First-principles data

RPBE//rev-vdW-DF2 predicts that Mo(C6H6) adsorbed on Mo(110) precovered with 10.7 O per nm² (1.12 nm² cell) (remark: the same calculation in rev-vdW-DF2 missed its lab check on clean surfaces; the layer has a lower arrangement that the search missed) has a formation energy w.r.t. Mo(s) + CH4(g) + H2(g) of 7.45 eV.

LAK on r²SCAN geometries gives an O atom (bonded to 2 In and 2 Ga at 1.91 to 2.36 Å) in amorphous In-Ga-Zn-O (In:Ga:Zn = 2:3:1) (defect-free, quenched sample 2) (remark: such values missed their lab check; a learned potential made the glass) a ¹⁷O quadrupole coupling C_Q (eQV_zz/h) of 3.16 MHz.

r²SCAN+rVV10 gives trichloro(cyclopentadienyl)hafnium adsorbed on a full inhibitor layer of acetic acid (bound by AcOH → C2H3O2* + ½ H2; 7.6 per nm²) on clean (0001) surface of ruthenium (1.57 nm² cell) (remark: not checked against measurements) a non-dissociative adsorption energy (negative if bound) of -0.46 eV.

harmonic free energies on RPBE//rev-vdW-DF2 predicts that θ-CuAl2(001) slab with Al termination and a NH3 adsorbate layer (1.46 nm² cell) (remark: not checked against measurements; rough, and ignores reactions) has an equilibrium θ under NH3 (10 Pa, 200 °C) of 0.0 per nm², an equilibrium θ under NH3 (10 Pa, 300 °C) of 0.0 per nm² and an equilibrium θ under NH3 (10 Pa, 400 °C) of 0.0 per nm².

RPBE predicts that Ni 4-atom cluster supported on TiN(111) with a complete O layer occupying the next layer of N sites (lowest form found, unreacted with the surface) (remark: the same calculation in r2SCAN+rVV10 missed its lab check; an idealized termination) has an island binding energy per atom with respect to well-separated adatoms (> 0 if bound) of 0.67 eV, an energy to remove one atom from the cluster as an isolated adatom of 1.40 eV, a formation energy per atom relative to the bulk metal of 1.55 eV and a cohesive energy per atom of the adsorbed cluster, including its bonding to the surface, vs. free atoms (positive = bound) of 2.59 eV.

PBE0-D3(BJ)/SMD//B3LYP-D4 predicts that the aqueous cleavage of the Si-Si bond of Si(SiH3)(PH2)(OH)-SiH3 (a cluster model of silicon with phosphorus) by F⁻ (3 further explicit waters, etchant at 1 mol/L, an alternative to the lowest path found, associative path) (remark: this method missed its lab check) has a Gibbs free energy of activation ΔG‡ at 25 °C for the greatest climb from the reactants or any previously reached minimum of 75.2 kJ mol⁻¹.

r²SCAN+rVV10//rev-vdW-DF2 gives Ti(CH3)2Cp2 adsorbed on Si-terminated C54-TiSi2(111) precovered with 17.6 Ti per nm² (1.82 nm² cell) (remark: the same calculation in rev-vdW-DF2 missed its lab check on clean surfaces; the program warned about an electronic state; it may split as it lands; it binds differently on the clean surface) a change in adsorbate binding energy from the clean surface (positive = weakened, negative = strengthened) of -2.35 eV.

rev-vdW-DF2//r²SCAN+rVV10 gives the reaction O-H* + MoCl5 → O-MoCl4* + HCl at a full inhibitor layer of pivalic acid (bound by tBuCOOH + OH* → C5H9O2* + H2O; 2.8 per nm²) on OH-terminated amorphous SiO2 (4.1 OH nm⁻²) (1.45 nm² cell) (remark: not checked against measurements; one patch of a glass that a learned potential made; the slab has a lower form) a TS energy relative to separated reactants of 1.14 eV, an activation energy Ea referenced to the adsorbed state of 1.90 eV, a shift of the transition-state energy by the inhibitor, inhibited less uninhibited surface, each at its best site of 1.45 eV, a ΔE, separated reactants → adsorbed products of -0.37 eV and a reaction energy between isolated reactants and isolated products of -0.12 eV.

r²SCAN+rVV10 predicts that a ferroelectric o-phase (Pca21) HfO2 (001) layer between two grounded Ti-terminated TiN (111) contacts (6 cation planes thick, rock-salt TiN strained to fit the film, abrupt single-domain model, polarization counted from cubic fluorite) (remark: not checked against measurements; the film is so thin that its interfaces distort its middle) has an electric field in the film perpendicular to the interfaces (positive in the polarisation direction) of 0.6 MV/cm.

r²SCAN+rVV10 predicts that iPrOH adsorbed on 4H-SiC(0001), with one OH on each top Si atom (coverage 1.02 per nm², intact) (remark: an idealized termination) has an E_def,surf of 0.27 eV, a ΔE_def of the adsorbate of 0.01 eV, an interaction energy of the deformed adsorbate and surface of -0.88 eV and a change in nonlocal dispersion energy on adsorption of -0.24 eV.

PBE0-D3(BJ) on r²SCAN+rVV10 geometries gives the reaction Si-N + NH3 → Si-NH2 + H-N of one molecule with one Si-N bond in silicon-rich a-SiN:H ([H] = 13 at.%, cell composition Si52N56H16) (at one 1.78 Å bond picked as typical, with the attacked Si bonded to 3 N and 1 Si, and the leaving N to 3 Si at angles of 116° and 122° to the bond) (remark: the glass is a bond-switching model; the attacked bond doesn't fully break) a calculated supercell bandgap at the Γ point in the transition state of 4.05 eV and a calculated band gap Eg of the simulation cell (Γ point, product) of 3.97 eV.

r²SCAN+rVV10 on rescaled PBEsol geometries predicts that a kink in the B step (close-packed, with a triangular microfacet) on the (111) surface of Cu in Fm-3m (unreconstructed, from the vicinal (9 11 5) surface with kinks 6.3 Å apart and terraces 7.3 Å wide) (remark: this method missed its lab check; not converged with the slab's thickness or the k-mesh) has a kink creation energy of 154 meV, an inverse linear density of thermal kinks estimated at 25 °C with no kink–kink interaction of 50 nm, an inverse linear density of thermal kinks estimated at 200 °C with no kink–kink interaction of 5.7 nm and an inverse linear density of thermal kinks estimated at 400 °C with no kink–kink interaction of 2.0 nm.

DFT (r2SCAN) gives m-phase HfO2 (P21/c) containing gadolinium at 12.5% and niobium at 12.5% of all cations (stress-free, one quasi-random Hf24Gd4Nb4O64 cell) (remark: not checked against measurements) a min(apc, bpc, cpc) of 5.143 Å, a middle pseudocubic lattice parameter of 5.221 Å and a largest of the three pseudocubic cell lengths of 5.322 Å.

optB88-vdW//rev-vdW-DF2 gives OH-covered Ir(211) (1.09 nm² cell) (remark: at best metastable in rev-vdW-DF2) an adsorbate formation energy averaged over the layer, 11.0 nm⁻², with chemical potentials set by H2O(g) and H2(g) of -0.32 eV.

HSE06 on r²SCAN+rVV10 geometries predicts that antipolar orthorhombic (Pbca) ZrO2 with Gd on 6.25% of the cation sites and compensating vacancies on 1.56% of the O sites (clamped to the polar phase's (111) plane at +3% biaxial strain, in its own lowest orientation, one quasi-random Zr30Gd2O63 cell) (remark: not checked against measurements; 4f levels left out) has a calculated band-gap energy (counting any defect levels) of 5.25 eV.

HSE06 on r²SCAN geometries gives an O atom (bonded to 2 In and 1 Zn; 3.19 Å from the defect) at interstitial H (charge -1; as H on metal; nearest metals Zn at 1.6 Å, In at 1.8 Å, In at 3.4 Å, In at 3.4 Å and Zn at 3.4 Å) in a-InGaZnO4 (cooling rate 3 K/ps) (remark: such values missed their lab check; a learned potential made the glass; usually not the lowest form at this charge; includes a lasting rearrangement of the glass) a ¹⁷O quadrupole coupling C_Q (eQV_zz/h) of 5.42 MHz.

r²SCAN-D4/SMD//B3LYP-D4 with 12 explicit outer waters predicts that the acid dissociation [WO2(C2H4O2)(OH)2(H2O)] ⇌ [WO2(C2H3O2)(OH)2(H2O)]⁻ + H⁺ in water (ligand, in any protonation state: acetate) (remark: the same calculation in ωB97M-V/SMD missed its lab check; the method's mean absolute error on like measurements is 2.6 log units) has an acid dissociation constant (pKa) at 25 °C of 1.0.

CCSD(T)//PBE0-D3(BJ) gives the gas-phase reaction AlMe2(OiPr) → AlHMe2 + Me2CO (remark: not checked against measurements) a molar enthalpy of reaction, Δ_rH_m, at 298 K of 193.6 kJ mol⁻¹.

DFT (r2SCAN) predicts that the nickel adatom on the mixed aluminum–nickel termination of CsCl-type NiAl(211) (ideal cut) (remark: this method missed its lab check on pure metals' adatoms; its lowest form is Ni on Al's site plus Al adatom; uses lower magnetic states in which it wasn't relaxed) has a migration barrier along [01-1] of 1.20 eV, a diffusion activation energy Q = E_f + Em along [01-1], stoichiometric crystal at 300 °C of 1.76 eV, a diffusion barrier along [01-1] measured from the lowest-energy metastable state on the pathway of 0.89 eV, an E‡ for migration parallel to [01-1], relative to the unreconstructed defect configuration of 0.94 eV, an activation energy for migration across [01-1] of 0.74 eV and a sum of formation and migration energies for diffusion across [01-1], stoichiometric composition at 300 °C of 1.30 eV.

rev-vdW-DF2//r²SCAN+rVV10 gives H2O on hydroxylated wurtzite-phase ZnO(0001) carrying 5.6 μ-OH groups per nm² (coverage 0.92 per nm², intact) (remark: not checked against measurements; the slab has an unscreened polarization field; a bond of the surface opens) an adsorption energy (negative if bound) of -1.10 eV.

r²SCAN-D4/SMD//B3LYP-D4 gives Si–O bond cleavage in Si(OSiH3)2Cl-OSiH3 (a cluster model of SiO2) by HF together with H3O⁺ in aqueous solution (3 further explicit waters, etchant at 1 mol/L, its parts already together, associative path) (remark: this method missed its lab check; in ωB97M-V/SMD it lies below a neighboring minimum, so is no barrier from that side) a ΔG(separated reactants → TS2) at 25 °C (H transfer) of 51.8 kJ mol⁻¹ and a TS3 free energy vs. free reactants (Si-O bond rupture, 25 °C) of 56.2 kJ mol⁻¹.

r²SCAN+rVV10//rev-vdW-DF2 predicts that N(CH3)2* + HCOOH* → HN(CH3)2* + HCOO* on W(110) (remark: the same calculation in rev-vdW-DF2 missed its lab check) has an activation barrier with respect to the separately adsorbed reactants of 0.65 eV.

CCSD(T)//ωB97X-D3(BJ) predicts that the gas-phase dissociative electron attachment e⁻ + ZnH(NMe2) → Zn(NMe2) + H⁻ (remark: not checked against measurements) has a thermochemical threshold at 0 K of 2.80 eV.

r²SCAN+rVV10 gives the reaction Ge-O + HF → Ge-F + H-O of one molecule with one Ge-O bond in amorphous GeO2 (at one 1.76 Å bond picked as typical, with the attacked Ge bonded to O at 1.74, O at 1.76, O at 1.76 and O at 1.77 Å, and the leaving O to 2 Ge at an angle of 126° to the bond, at the transition state) (remark: a learned potential made the glass; the attacked bond doesn't fully break) an imaginary frequency (rest of the glass fixed) of 579 1/cm, a r(Ge_attacked–O_leaving) of 1.91 Å, a distance between the attacked Ge and the F of the molecule of 2.04 Å, a distance between the F of the molecule and the transferred H of 1.19 Å and an interatomic distance between the departing O and the migrating H of 1.21 Å.

r²SCAN+rVV10 gives a rutile TiO2/SiO2 (001) superlattice (3 and 1 cation planes in turn, stress-free, space group Amm2) (remark: not checked against measurements) a fraction of O character at the top of the valence band of 0.99, a CBM Ti fraction of 0.87 and a CBM O fraction of 0.10.

DFT (r2SCAN) gives an O vacancy filled by one H in amorphous Ga2O3 (charge -1, with H bonded to Ga at 1.72 Å, Ga at 1.78 Å, and 2.48 Å from the nearest O) (remark: a learned potential made the glass; this method's wavenumbers just missed their lab check) a largest harmonic wavenumber of the hydrogen vibrations of 1570 1/cm and a Bader charge of H of -0.49 e.

transition-state theory on HSE06-D3(BJ)//r²SCAN+rVV10 gives the etch step (*Si)GeCl3 + *Si-Cl → *Si-*Si + GeCl4(g), where the two that stay were already bonded before the step (GeCl4 leaving, with a neighbour's Cl; once the site has reacted with 2 Cl2) on Si0.5Ge0.5(100) (2×1) reconstruction with one Cl on each atom of the dimers (at a site where one Ge atom starts bonded to Cl at 2.17, Cl at 2.17, Cl at 2.17, Si at 2.52 Å, 1.22 nm² cell) (remark: r2SCAN+rVV10 missed its lab check on barriers; a lower path may exist; includes the strain of a crowded layer; one random arrangement of the alloy) a log10 of the rate coefficient for barrier crossing in s⁻¹ at 25 °C of 3.7, a log10 of the rate coefficient for barrier crossing in s⁻¹ at 250 °C of 8.5 and a log10 of the rate coefficient for barrier crossing in s⁻¹ at 600 °C of 11.0.

r²SCAN on HSE06 geometries predicts that the Va_Zr–Va_O center in m-ZrO2 (charge -1, spin 1/2, on the O site with 3 Zr at a mean 2.09 Å, about C1 symmetry, nucleus: Zr with 7 O at 2.02 to 2.29 Å, 2.15 Å from the atom with the most spin) (remark: this charge is never the stable one; the isotropic part lacks core polarization; in a test radical the isotropic part was over 25% off the all-electron value) has a b(⁹¹Zr) (axial hf coupling, A∥ = a + 2b) of 0.79 MHz.

r²SCAN+rVV10 gives the band of the symmetric Si-C stretch of CH3 bonded to Si (one mode per cell) at the reacting site after the step Ge-H* + SiMe3(NMe2) → Ge-SiMe3* + HNMe2 on H–Ge(100)(2×1) with one Ge–H bond per dimer atom (1.3 nm² cell) (remark: the product may have lower forms) an average length of the stretching bonds of 1.871 Å and a longitudinal interatomic force constant (Cartesian IFC) of the bond of 14.3 eV/Å².

LAK on r²SCAN geometries predicts that an In atom (neighbours O at 2.00, 2.04, 2.23 and 2.39 Å; H at 1.81 Å; nearest metal Ga at 3.26 Å; 1.63 Å from the defect) at an O vacancy holding one H (charge -1; as H on metal; the missing O was bonded to 3 In; nearest metals In at 1.6 Å, In at 2.1 Å, Ga at 3.1 Å, In at 3.5 Å and In at 3.6 Å) in amorphous In-Ga-O with In:Ga = 1:1 (remark: such values missed their lab check, which had only other elements; a learned potential made the glass; it may ionize in a larger cell; metals trap two of the electrons, and in HSE06 such forms are almost never as stable as charge +1) has a ¹¹⁵In quadrupole coupling C_Q (eQV_zz/h) of 337 MHz and an electric field gradient asymmetry parameter of 0.72.

scalar-relativistic ωB97M-V gives a single gas-phase pair of neutral Zn and Ba atoms (lowest electronic state found, classical scattering by the repulsive part of the potential, by centre-of-mass energy) (remark: not checked against measurements) a transport cross-section σtr at E = 100 eV of 4.68 Å², a transport cross-section σtr at E = 300 eV of 2.90 Å², a transport cross-section σtr at E = 1000 eV of 1.63 Å² and a transport cross-section σtr at E = 3000 eV of 0.863 Å².

transition-state theory on rev-vdW-DF2//r²SCAN+rVV10 predicts that the reaction HfCl4 → HfCl3* + Cl* at a full inhibitor layer of trimethoxy(propyl)silane (bound by Si(nPr)(OMe)3 + H* → SiC5H13O2* + CH4O; 2.5 per nm²) on OH-terminated amorphous HfO2 (6.7 OH nm⁻²) (1.19 nm² cell, gas at 10 Pa) (remark: not checked against measurements; from a constrained structure, not a true saddle; one patch of a glass that a learned potential made; the top may be a constrained point on the way into the layer; with estimated vibrations) has an Arrhenius activation energy of the reaction from the adsorbed state at 250 °C of 0.70 eV, a log10 of the rate constant from the adsorbed state in s⁻¹ at 250 °C of 6.7 and a lg(rf / s⁻¹) per site, reverse reaction excluded, T = 250 °C of 0.8.